Computed values

Compound  Space group  System  Theory  CBM depth below vacuum [eV]
Ag₂BaGeS₄ (001) surface  I4̄2m, #121  a half-occupied layer of Ag termination above 2 S, from the bulk band edges  r²SCAN  3.94